{"formula": "the gas-phase ion-pair formation e⁻ + CoCl2(AsH3) → CoCl2⁻ + AsH3⁺ + e⁻", "xc": "PBE0-D3(BJ)//ωB97X-D3(BJ)", "remark": "not checked against measurements", "thermochemical threshold at 0 K [eV]": 7.87}
{"formula": "supported Mo_4 cluster on hydroxylated α-Al₂O₃(0001) at a bridging-OH density of 15.3 nm⁻²", "case": "putative global minimum, unreacted with the surface", "xc": "PBEsol", "remark": "the same calculation in r2SCAN+rVV10 missed its lab check; rests on an intact structure that is metastable against reacting with the surface", "cluster binding energy per atom vs. separated adatoms on the surface (positive = bound) [eV]": 3.15, "single-atom removal energy, referenced to an isolated adatom on the surface [eV]": 4.30}